First-principles data

compound & system & functional & remark & result \\
\hline
reaction Ru(chd)(CO)* → Ru(chd)* + CO* on Ru(10-11) & chd: 1,3-cyclohexadiene & optB88-vdW//rev-vdW-DF2 & the same calculation in rev-vdW-DF2 missed its lab check; the barrier may be far too high, as the path may not begin at the reactant's lowest pose & activation barrier from the adsorbed reactant 0.58 eV \\
dissociation of adsorbed SiH2F2 into adsorbed SiHF2 and H on the Ni/Si-terminated NiSi(111) surface & - & r2SCAN+rVV10//rev-vdW-DF2 & the same calculation in rev-vdW-DF2 missed its lab check & activation barrier from the adsorbed reactant 0.14 eV; energy of the transition state relative to the gas-phase reactant -0.16 eV \\
C6H6* dissociation to cyclo[CCHCHCHCHCH]* and H* over Ir(211) & - & rev-vdW-DF2 & this method missed its lab check & activation barrier from the adsorbed reactant 1.18 eV; energy of the transition state relative to the gas-phase reactant -1.49 eV \\
surface reaction MoO2Cl_ads → MoO2_ads + Cl_ads on single-crystal Mo(110) & - & r2SCAN+rVV10//rev-vdW-DF2 & the same calculation in rev-vdW-DF2 missed its lab check; the saddle is mainly another motion than the bond's breaking & activation barrier from the adsorbed reactant 0.26 eV \\
Al–Cl scission in adsorbed Al(N(CH3)2)2Cl yielding surface-bound Al(N(CH3)2)2 and Cl fragments on Al-terminated γ-TiAl(110) & - & rev-vdW-DF2 & this method missed its lab check & activation barrier from the adsorbed reactant 0.40 eV; energy of the transition state relative to the gas-phase reactant -2.44 eV \\
surface reaction SiH3OC(CF3)(CHC(CF3)(O))(ads) → hfac(ads) + SiH3(ads) on Cu(111) & hfac: hexafluoroacetylacetonate & RPBE//rev-vdW-DF2 & it probably has a faster way to split; the reactant is unbound in this method, so this means little; the top lies below the separated reactants or products & activation barrier from the adsorbed reactant -0.15 eV \\
cleavage of chlorine from surface-bound SiCl2F, with SiClF and Cl both staying adsorbed, on NbSi2(10-12) terminated by silicon & - & RPBE//rev-vdW-DF2 & - & activation barrier from the adsorbed reactant 0.20 eV \\
reaction Ta(HN(CH3)2)(N(CH3)2)4N* → Ta(N(CH3)2)4N* + HN(CH3)2* on N-terminated ε-TaN(10-11) & - & r2SCAN+rVV10//rev-vdW-DF2 & the same calculation in rev-vdW-DF2 missed its lab check & activation barrier from the adsorbed reactant 0.15 eV \\
surface reaction CH2NH_ads → CHNH_ads + H_ads on single-crystal Co(0001) & - & r2SCAN+rVV10//rev-vdW-DF2 & the same calculation in rev-vdW-DF2 missed its lab check & activation barrier from the adsorbed reactant 0.31 eV; energy of the transition state relative to the gas-phase reactant -1.39 eV \\
the reaction CHCHCHCHCCH* → CHCHCHCCH* + CH* on Al-terminated θ-CuAl2(001) & - & RPBE//rev-vdW-DF2 & the surface itself rearranges & activation barrier from the adsorbed reactant 1.18 eV \\
surface reaction CCHCHCHCCH2CH2CO_ads → CCHCHCHCCHCH2CO_ads + H_ads on single-crystal Rh(111) & - & r2SCAN+rVV10//rev-vdW-DF2 & the same calculation in rev-vdW-DF2 missed its lab check; the slab's lower magnetic state isn't used & activation barrier from the adsorbed reactant 0.64 eV \\
dissociation of adsorbed C2H5 into adsorbed C2H4 and H on the Si/Ti-terminated Ti5Si3(0001) surface & - & RPBE//rev-vdW-DF2 & its magnetic state may differ from rev-vdW-DF2's; the program warned about an electronic state; the barrier may be too low, as DFT didn't follow the whole path & activation barrier from the adsorbed reactant 0.90 eV \\
reaction Sc(Cp)* → Sc* + (Cp)* on Sc/Si-terminated ScSi(010) (axes c < a < b) & - & rev-vdW-DF2 & this method missed its lab check; the program warned about an electronic state; DFT didn't follow the whole path & activation barrier from the adsorbed reactant 1.19 eV \\
dissociation of adsorbed AlHCl into adsorbed AlH and Cl on the Al/Sc-terminated Al3Sc(111) surface & - & rev-vdW-DF2 & this method missed its lab check & activation barrier from the adsorbed reactant 0.30 eV \\
CH2CCH* → CH2* + CHC* step on Si-terminated RhSi(011), MnP prototype, with b < a < c & - & optB88-vdW//rev-vdW-DF2 & the same calculation in rev-vdW-DF2 missed its lab check & activation barrier from the adsorbed reactant 1.51 eV \\
scission of SiI2* into SiI* and I* on the (011) face of PtSi terminated by Si (axes b < a < c) & - & r2SCAN+rVV10//rev-vdW-DF2 & the same calculation in rev-vdW-DF2 missed its lab check & activation barrier from the adsorbed reactant 0.03 eV; energy of the transition state relative to the gas-phase reactant -2.58 eV \\
the reaction CH3NH* → CH3* + NH* on Al-terminated Al3Ta(110) & - & rev-vdW-DF2 & this method missed its lab check; the program warned about an electronic state & activation barrier from the adsorbed reactant 2.06 eV \\
surface decomposition of SiHF* to SiF* + H* on the Si termination of TiSi2(111) in the C54 phase & - & optB88-vdW//rev-vdW-DF2 & the same calculation in rev-vdW-DF2 missed its lab check; the surface itself rearranges & activation barrier from the adsorbed reactant 0.63 eV \\
SiHF* dissociation to SiH* + F* over the hexagonal MoSi2(10-11) surface with Si termination & - & rev-vdW-DF2 & this method missed its lab check & activation barrier from the adsorbed reactant 0.34 eV \\
the reaction CH3OH* → CH3O* + H* on Si-terminated CoSi2(111) & - & rev-vdW-DF2 & this method missed its lab check & activation barrier from the adsorbed reactant 0.32 eV; energy of the transition state relative to the gas-phase reactant -0.24 eV \\
dissociation of adsorbed COOH into adsorbed CO and adsorbed OH on the Ru/Si-terminated (110) surface of CsCl-type RuSi & - & r2SCAN+rVV10//rev-vdW-DF2 & the same calculation in rev-vdW-DF2 missed its lab check & activation barrier from the adsorbed reactant 0.37 eV \\
reaction Ni(CH2CHCH)(Cp)* → Ni(Cp)* + CH2CHCH* on Si-terminated NiSi2(111) & - & r2SCAN+rVV10//rev-vdW-DF2 & the same calculation in rev-vdW-DF2 missed its lab check; DFT didn't follow the whole path & activation barrier from the adsorbed reactant 0.22 eV \\
the reaction CH3NH* → CH3* + NH* on Ni(111) & - & r2SCAN+rVV10//rev-vdW-DF2 & the same calculation in rev-vdW-DF2 missed its lab check & activation barrier from the adsorbed reactant 1.26 eV \\
the reaction CH3CH2CH2CH* → CH3CH2CH2C* + H* on Al/Rh-terminated RhAl(110) & - & optB88-vdW//rev-vdW-DF2 & the same calculation in rev-vdW-DF2 missed its lab check & activation barrier from the adsorbed reactant 0.61 eV \\
SiI2N(C(CH3)(NCH3))(CH3)* + I* formation from SiI3N(C(CH3)(NCH3))(CH3)* on (100)-oriented, Co/Si-terminated CoSi & - & rev-vdW-DF2 & this method missed its lab check; a lower, chelated state may have been missed; the saddle is mainly another motion than the bond's breaking & activation barrier from the adsorbed reactant 0.05 eV \\
reaction star-C4* → CCC* + C* on Al/Co-terminated CoAl(110) & star-C4: three bare carbon atoms around a fourth & RPBE//rev-vdW-DF2 & the program warned about an electronic state & activation barrier from the adsorbed reactant 0.67 eV \\
W(CH3NCH2)(a) → W(a) + CH3NCH2(a) on the (112) face of tetragonal WSi2 terminated by Si & - & RPBE//rev-vdW-DF2 & an earlier saddle may be higher & activation barrier from the adsorbed reactant 1.65 eV \\
reaction HCl* → Cl* + H* on Mo/N-terminated β-Mo2N(001) & - & rev-vdW-DF2 & this method missed its lab check & activation barrier from the adsorbed reactant 0.06 eV; energy of the transition state relative to the gas-phase reactant -0.38 eV \\